First-principles data

adsorbate-free Pt (111) facet, Cl atom (in Cl2Ti; bonded to Ti; one of 2 alike) of the adsorbed product of the step TiCl3* → TiCl2* + Cl* (earlier: TiCl4 dissociates at its bond to Cl), adsorbed at a surface density of 0.94 × 10¹⁴ per cm² by r2SCAN on r2SCAN+rVV10 geometries (remark: the program warned about the relaxation's electronic state; the product may have lower forms) → net Bader charge of the chlorine atom in the ground state -0.56 e, Bader charge of Cl with the core hole (hole charge included) 0.03 e, number of electrons gained by the adsorbate on core-hole formation from Bader analysis, which overestimates the charge transfer 0.65